First-principles data

Rh6YbP4 (space group P-6, No. 174) by r2SCAN meta-GGA -> bulk modulus 180 GPa
barium zincate (space group Pna2_1, No. 33) by r2SCAN meta-GGA -> Bader volume averaged over Ba sites 25.6 Å3, Bader volume averaged over Zn sites 11.4 Å3, Bader volume averaged over O sites 15.6 Å3
Mg2CaRb3Br9 (space group P-3m1, No. 164) by r2SCAN+rVV10 -> formation energy -1.95 eV/atom
CuSrP2O7 (space group P2_1/c, No. 14) by r2SCAN shifted to the HSE06 gap -> energy at which direct absorption first reaches 1 per micrometre 4.39 eV, calculated offset of the absorption onset above the band gap 0.03 eV, energy at which direct absorption first reaches 10 per micrometre 5.12 eV, direct contribution to the absorption coefficient at 589 nm 0.00 per μm, theoretical maximum power conversion efficiency of a 0.5 μm thick solar cell from direct absorption 0.0 %
Zr2TiRu3 (space group P4/mmm) by r2SCAN meta-GGA -> closest Ti–Ru contact distance 2.71 Å, closest Zr–Ru contact distance 2.80 Å
ZnPdPr (space group P-62m, No. 189) by r2SCAN meta-GGA -> interband contribution to ε_2 at 0.5 eV 98, interband contribution to ε_2 at 0.75 eV 57, interband contribution to ε_2 at 1 eV 39, interband contribution to ε_2 at 1.25 eV 22, interband contribution to ε_2 at 1.5 eV 18, interband contribution to ε_2 at 2 eV 16
RbCON4H (space group P-1, No. 2) by r2SCAN meta-GGA -> elastic stiffness constant C24 -5.7 GPa, elastic stiffness constant C25 -1.0 GPa, elastic stiffness constant C26 2.6 GPa, elastic stiffness constant C34 0.5 GPa, elastic stiffness constant C35 -1.3 GPa, elastic stiffness constant C36 -0.3 GPa
Si2H2S3 (space group P-421c) by r2SCAN+rVV10 -> avg. Bader charge (Si) 2.70 e, avg. Bader charge (H) -0.64 e, avg. Bader charge (S) -1.37 e
HgAg2Cl4 (space group I-4, No. 82) by r2SCAN+rVV10 -> formation energy -0.68 eV/atom
GaLiSi2O6 clinopyroxene (space group C2/c, No. 15) by r2SCAN meta-GGA -> elastic stiffness constant C11 197 GPa, elastic stiffness constant C12 86.1 GPa, elastic stiffness constant C13 84.0 GPa, elastic stiffness constant C22 181 GPa, elastic stiffness constant C23 96.1 GPa, elastic stiffness constant C33 300 GPa
Mn3O2F4 (space group C2, No. 5) by HSE06 hybrid DFT -> calculated direct band gap 1.04 eV
NASICON-type KSn2P3O12, 119Sn Mössbauer effect by r2SCAN meta-GGA -> ⟨δ⟩ relative to CaSnO3 or SnO2 -0.29 mm/s
TlCaO2Br (space group P21/m) by r2SCAN meta-GGA -> r2SCAN-calculated gap in the absence of spin-orbit effects 2.01 eV
MgPt3 (space group Cmmm) by r2SCAN meta-GGA -> electric field gradient V_zz at Mg 0.70 ×10²¹ V/m², EFG asymmetry parameter η at the Mg site 0.44, magnitude of C_Q(Mg) 3.35 MHz, highest-frequency Mg NQR line 0.970 MHz
MgSc2HfO6 (space group R3) by r2SCAN meta-GGA -> calculated electronic band gap 5.13 eV
SnTl4Se4 (space group P2_1/c, No. 14) by r2SCAN+rVV10 -> hole effective mass m_h* at 7° to the [101] axis 1.1 m0, hole effective mass along b 1.2 m0, effective hole mass along a direction 25° from the a axis 1.4 m0
HfTi4Te10 (space group P-3m1) by r2SCAN+rVV10 -> calculated E_g^SOC 0.00 eV
CuPbAg2Br6 (space group P1, No. 1) by HSE06 hybrid DFT -> maximum absolute local magnetic moment on Cu (atomic-sphere integration) 0.56 μB
cerium dialuminide (space group Fd-3m, No. 227) by r2SCAN meta-GGA -> DOS at the Fermi level 1.00 per eV per atom
VHg2RbBr8 (space group P-1, No. 2) by r2SCAN+rVV10 shifted to the HSE06 gap -> calculated offset of the absorption onset above the band gap 0.07 eV, energy at which direct absorption first reaches 10 per micrometre 3.84 eV, direct contribution to the absorption coefficient at 589 nm 0.00 per μm, theoretical maximum power conversion efficiency of a 0.5 μm thick solar cell from direct absorption 4.3 %
CoAm2(SO4)2(TeO3)2 (space group P-1) by r2SCAN+U -> magnetization 0.35 T
FeTi4N2 (space group Cmcm, No. 63) by r2SCAN meta-GGA -> shear modulus 144 GPa, Young's modulus E 355 GPa, Poisson coefficient 0.24, theoretical density 5.60 g cm⁻³, bulk modulus 224 GPa, universal anisotropy index A^U 0.06
PtLa3Te2 (space group I4/mmm, No. 139) by r2SCAN+rVV10 -> bulk modulus 55.0 GPa
Ir2SnTe6 (space group C2/m, No. 12), 193Ir Mössbauer effect by r2SCAN+rVV10 -> isomer shift (IS) at the Ir site relative to Ir metal -0.70 mm/s
VSrTeO6 (space group P312, No. 149) by r2SCAN meta-GGA -> electron effective mass for density of states calculations 16 m0, effective conduction band density of states (300 K) 1.6e+21 per cm³, energy separation to the next conduction band of the same spin 0.01 eV, m_h* 6.6 m0, density-of-states mass m_d* for holes 6.5 m0, N_v at 300 K 4.2e+20 per cm³
Ca5Sb2 (space group C2/c, No. 15) by r2SCAN+rVV10 -> elastic stiffness constant C44 19.1 GPa, elastic stiffness constant C55 29.7 GPa, elastic stiffness constant C66 9.6 GPa, elastic stiffness constant C15 0.1 GPa, elastic stiffness constant C25 -3.1 GPa, elastic stiffness constant C35 3.9 GPa
CoNbP2 (space group Pnma, No. 62) by r2SCAN meta-GGA -> L* (CIELAB colour) 74, CIELAB a* -3, b* value 3, colour coordinate C* (CIELAB) 4
KNpMoO6 (space group P-31c) by r2SCAN meta-GGA -> magnetic moment at the Np site 1.47 μB, magnetic moment at the Mo site 0.30 μB, magnetic moment at the O site -0.05 μB
Al5Ag5Sr2 (space group Amm2, No. 38) by r2SCAN meta-GGA -> interband contribution to ε_2 at 0.5 eV 87, interband contribution to ε_2 at 0.75 eV 42, interband contribution to ε_2 at 1 eV 31, interband contribution to ε_2 at 1.25 eV 24, interband contribution to ε_2 at 1.5 eV 27, interband contribution to ε_2 at 2 eV 25
Rb2NpBr2Cl4 (space group I4/mmm) by r2SCAN+U -> formation energy -2.11 eV/atom
Au3Pd4Sc2 (space group C2/m, No. 12) by r2SCAN meta-GGA -> unscreened Drude plasma energy 3.92 eV, lowest of the three principal unscreened plasma energies 3.41 eV, lowest-energy plasmon 9.69 eV, total solar absorptance of an opaque surface 45 %, T_vis of a 10 nm film 22 %, width of the photon-energy range with hyperbolic dispersion 0.00 eV
Co8O16TeAs2 (space group P2_1/c, No. 14) by HSE06 hybrid DFT -> maximum absolute local magnetic moment on Co (atomic-sphere integration) 2.62 μB